Calculated properties

According to MACE-MPA-0 (machine-learned potential), Ru substituting for Co (RuCo) in hexagonal CoMnGe (P63/mmc) (1 in 12) has a substitution energy of 0.40 eV. According to r²SCAN+SOC, Ba substituting for La (BaLa) in hexagonal Au5La (P6/mmm) (1 in 6) (remark: doubtful: it includes the strain energy of another functional's geometry) has a substitution energy of 0.22 eV. At the r²SCAN+D3(BJ) level, S substituting for Se (SSe) (6-fold site) in rhombohedral Bi2Se3 (1 in 21) shows a substitution energy of -0.11 eV. At the PET-OMAD-S (machine-learned potential) level, C substituting for Si (CSi) (next to 4 Mo, 2 Si and 4 Ti) in monoclinic Mo2Ti4Si5 (C2/c) (1 in 20) shows a substitution energy of 3.24 eV. At the r²SCAN-L level, Na substituting for Pd (site 1 of 2) in D022 NbPd3 (I4/mmm) (1 in 27) (remark: doubtful: it includes the strain energy of another functional's geometry) shows a substitution energy of 1.88 eV. According to AM05, Sn substituting for In (SnIn) in cubic In2Hf6S (Fm-3m) (1 in 8) (remark: doubtful: it includes the strain energy of another functional's geometry) has a substitution energy of -0.14 eV. At the MS-PBEl level, Ag substituting for Cu (AgCu) in trigonal Al3CuY2 (P3m1) (1 in 4) (remark: doubtful: it includes the strain energy of another functional's geometry) shows a substitution energy of -0.17 eV. According to optB88-vdW, Lu substituting for Y (LuY) in orthorhombic SnYSe2O (Cmme) (1 in 6) (remark: doubtful: it includes the strain energy of another functional's geometry) has a substitution energy of 0.44 eV. According to r2SCAN, Mg substituting for Na (MgNa) in monoclinic Cu2NaK3As2 (Pm) (1 in 4) (remark: doubtful) has a substitution energy of 1.02 eV. At the r²SCAN+rVV10 level, Cd substituting for Ga (CdGa) (site 3 of 4) in monoclinic Ga8Ni4Ca (C2/m) (1 in 16) shows a substitution energy of 0.78 eV. According to HSE06, Zn substituting for Ga in Zr2GaSb3 (P-4m2) (1 in 4) has a substitution energy of 0.41 eV. According to MS-B86bl, Fe substituting for vanadium (Fe(V)) (9-fold site) in tetragonal AlV3 (P4/mmm) (1 in 24) (remark: doubtful: it includes the strain energy of another functional's geometry) has a substitution energy of -0.57 eV. At the HSE06 level, As substituting for N (AsN) (site 2 of 4) in trigonal W4NbCN4 (P3m1) (1 in 16) shows a substitution energy of 2.30 eV. At the r²SCAN+SOC level, Li substituting for Ru (LiRu) in CsCl-type RuSi (1 in 16) (remark: doubtful: it includes the strain energy of another functional's geometry) shows a substitution energy of 1.84 eV. At the HSE06 level, Si substituting for Ge in SrMg6Ge2 (P4/mmm) (1 in 8) shows a substitution energy of 0.37 eV. According to PBEsol, Sb substituting for Sn (site 1 of 2) in Si2GeSn (R3m) (1 in 8) has a substitution energy of 0.59 eV. At the r2SCAN level, Ga substituting for Ge (4-fold site) in MnCo4Ge6 (I-42m) (1 in 18) shows a substitution energy of -0.34 eV. According to r²SCAN+rVV10, Si substituting for Al (SiAl) (site 1 of 2) in triclinic Al2Ga3BAs6 (P1) (1 in 4) has a substitution energy of 1.85 eV. At the LDA level, As substituting for S (AsS) in trigonal TiHf2SSe5 (P3m1) (1 in 4) (remark: doubtful: it includes the strain energy of another functional's geometry) shows a substitution energy of 2.39 eV. According to SCAN+rVV10, Te substituting for Zn (TeZn) in tetragonal SnZnCu2S4 (I-4) (1 in 4) (remark: doubtful: it includes the strain energy of another functional's geometry) has a substitution energy of 3.68 eV. At the r2SCAN level, S substituting for O (SO) (next to 6 Ba) in tetragonal NiBa3O5 (I4/mcm) (1 in 20) (remark: doubtful) shows a substitution energy of 2.02 eV. According to r²SCAN+rVV10, Au substituting for vanadium (Au(V)) in CsCl-type RuV (1 in 16) has a substitution energy of 0.47 eV. At the WC level, Cs substituting for Ba (CsBa) in cubic BaF2 (1 in 8) (remark: doubtful: it includes the strain energy of another functional's geometry) shows a substitution energy of 6.73 eV. According to r2SCAN, Y substituting for Mo (YMo) in A15 SnMo3 (1 in 24) has a substitution energy of 0.52 eV. At the HSE06 level, Au substituting for Nb (AuNb) in cubic SnNb3 (1 in 24) shows a substitution energy of -0.19 eV. At the HSE06 level, Si substituting for O (SiO) (3-fold site) in orthorhombic ZrCaO3 (Pnma) (1 in 24) shows a substitution energy of 11.09 eV. According to HSE06+D3(BJ), Hf substituting for Bi (site 1 of 3) in Bi3InSe6 (Cm) (1 in 9) (remark: doubtful: it includes the strain energy of another functional's geometry) has a substitution energy of -2.20 eV. At the LDA level, Zn substituting for Ag (site 2 of 4) in Ag4Al7 (P1) (1 in 12) (remark: doubtful: it includes the strain energy of another functional's geometry) shows a substitution energy of 0.09 eV. At the r2SCAN level, Bi substituting for Sb (BiSb) (4-fold site) in tetragonal Ni4Y2GeSb3 (P-4m2) (1 in 12) shows a substitution energy of 1.04 eV. According to HSE06, Ba substituting for Y in tetragonal YC2 (I4/mmm) (1 in 8) has a substitution energy of 2.36 eV. At the HSE06 level, Cd substituting for Ir (CdIr) (next to 3 Ir and 7 Si) in monoclinic Ir4Si5 (P21/m) (1 in 16) (remark: doubtful: it includes the strain energy of another functional's geometry) shows a substitution energy of 4.15 eV. At the MACE-MPA-0 (machine-learned potential) level, W substituting for Ta (WTa) (8-fold site) in hexagonal Al3Ta4 (P6/mmm) (1 in 16) shows a substitution energy of 0.25 eV.